Crystal	Space group	Theory	Result
KAu2P3	C2/c	HSE	calculated energy gap 1.28 eV
Fe2Mo3N6	P6322	r²SCAN	net magnetization 0.00 μB/atom